Formula & Symmetry & Theory & Formation enthalpy [eV/atom] \\
\hline
Mg15LiGe16Sb31S & P1 & HSEsol & -0.12 \\
Pd2Ca5As & I4/mcm & DFT-r2SCAN & -0.78 \\